When the Mo(110)/wz-Al0.67Sc0.33N(0001)/Mo(110) heterostructure under short-circuit conditions (8 cation planes thick, ordered alloy with zigzag chains of the rarer cation, bcc Mo strained to fit the film, abrupt single-domain model, with Al in place of the metal of the electrode's first plane at its top interface) is calculated with spin-polarized r²SCAN+rVV10 on geometries relaxed without spin (remark: not checked against measurements; an electrode reconstructed), the energy difference between the polarities (polarized up minus down) is 0.07 J/m².